CdScInO$_{4}$(11-20) [#160] (t$_{film}$ = 5.2 Å) was studied in SevenNet-l3i5 (machine-learned potential), where its surface energy equals 1.0 J/m². Within DFT-PBE, MgZnO$_{2}$(100) [#12] (t$_{film}$ = 19.3 Å) is found to have a mean distance to the nearest neighbour of 2.127 Å, a distance between the film's outermost nuclei of 17.25 Å and a shortest distance between two atoms of 2.082 Å.